Computed values

| Formula | Symmetry | System | Functional | Remark | Result |
|---|---|---|---|---|---|
| ordered AlSb0.125As0.875 | F-43m, #216 | diffusion of interstitial aluminum, ion charge: 3, path: the easiest | HSE06 on a learned potential's paths | - | migration energy 1.19 eV |
| half-Heusler DyPtSb(100) surface | - | outermost layer half a plane of Pt, subsurface DySb | DFT (r2SCAN) | 4f levels left out | isotropic part of the surface stress tensor (positive for tension) 0.2 N/m |
| Hf3N4 (hafnium(IV) nitride) | C2/m, #12 | carbon replacing nitrogen (C_{N}), 4i site at (0.38, 0, 0.11) | hybrid DFT (HSE06) | - | acceptor ionization energy (0/-) 0.65 eV; (0/-) CTL below the CBM 1.24 eV |
| Zn2Ti3O8 (zinc titanium oxide) | C2/m, #12 | (111) surface, outermost layer O, subsurface O and Ti | DFT (r2SCAN) | - | displacement of surface oxygen atoms away from the middle of the slab 0.01 Å |
| AgHg2BS4 | Pmn21 | S on Hg's site | r²SCAN with HSE06 band edges | further charges may be stable | ZPL energy for electron capture by the +1 charge state 0.92 eV; relaxation energy for electron capture in charge state +1 0.52 eV; average phonon energy ⟨ħω⟩ for electron trapping at a defect of charge +1 28 meV; classical barrier for electron capture by multiphonon emission at a center of charge +1 0.08 eV |
| rock-salt calcium sulfide(110) surface | Fm-3m, #225 | outermost layer CaS, subsurface CaS | DFT (r2SCAN) | - | displacement of surface calcium atoms away from the middle of the slab -0.18 Å; displacement of surface sulfur atoms away from the middle of the slab 0.00 Å |
| C12H10Dy2O16(100) surface | P-1, #2 | outermost layer H, subsurface H, HO (out of DyCHO3), O (out of HO), H (out of HO), O, DyCO2 (out of DyCHO3), H and 2 C, from the bulk band edges | r²SCAN+rVV10 | 4f levels left out | CBM depth below vacuum 2.19 eV |
| Se4Te2W3 | P-6m2, #187 | selenium vacancy (V_{Se}), Wyckoff position 2g (0, 0, 0.25) | r²SCAN+rVV10 with HSE06 band edges | further charges may be stable | acceptor ionization energy (0/-) 0.82 eV; (0/-) CTL below the CBM 0.27 eV; (-/2-) CTL above the VBM 1.05 eV; (-/2-) CTL below the CBM 0.04 eV |
| Cd3S2Se | Fdd2, #43 | interstitial sulfur (S_{i}) | hybrid DFT (HSE06) | - | (+/0) CTL above the VBM 0.39 eV; donor ionization energy (+/0) 1.51 eV |
| Na2UTe2O10 | C2/m | (001) surface, ending in O over Te | DFT (r2SCAN) | - | γ_surf 0.72 J m⁻² |
| Sr(NO3)2 (strontium nitrate) | Pa-3, #205 | neutral oxygen vacancy (V_{O}), O-rich chemical potentials | DFT (r2SCAN) | - | defect formation enthalpy ΔHf 1.40 eV |
| HfZrO4 | P21 | O migration by the vacancy mechanism, charge: -2, path: the easiest | HSE06 on a learned potential's paths | - | migration energy 0.66 eV |